[harmonic transition-state theory on optB88-vdW//rev-vdW-DF2] CH3O* → HCHO* + H* on Rh(211) (remark: the same calculation in rev-vdW-DF2 missed its lab check on barriers): base-10 logarithm of the forward reaction rate constant in s⁻¹ at 200 °C = 6.4, base-10 logarithm of the forward reaction rate constant in s⁻¹ at 300 °C = 7.5, base-10 logarithm of the forward reaction rate constant in s⁻¹ at 400 °C = 8.2, lg(k_rev/s⁻¹) at 300 °C, site-normalised, unit coverages = 6.2
[harmonic transition-state theory on rev-vdW-DF2] reaction Ru(EtCp)2* → Ru(EtCp)* + (EtCp)* on Ru(10-15) (remark: this method missed its lab check on barriers): base-10 logarithm of the forward reaction rate constant in s⁻¹ at 200 °C = 11.9, base-10 logarithm of the forward reaction rate constant in s⁻¹ at 300 °C = 12.0, base-10 logarithm of the forward reaction rate constant in s⁻¹ at 400 °C = 12.1, lg(k_rev/s⁻¹) at 300 °C, site-normalised, unit coverages = -7.3, common logarithm of the reaction probability per molecule striking the surface from the gas at 300 °C = 0.0
[harmonic transition-state theory on optB88-vdW//rev-vdW-DF2] reaction CH3C(CH2)CH2* + O* → tmm* + OH* on Mo(111), tmm: trimethylenemethane (remark: the same calculation in rev-vdW-DF2 missed its lab check on barriers): common logarithm of the rate constant of the forward reaction in s⁻¹ per site, at 200 °C and unit coverages = 4.6, common logarithm of the rate constant of the forward reaction in s⁻¹ per site, at 300 °C and unit coverages = 6.0, common logarithm of the rate constant of the forward reaction in s⁻¹ per site, at 400 °C and unit coverages = 7.0, lg(k_rev/s⁻¹) at 300 °C, site-normalised, unit coverages = 7.3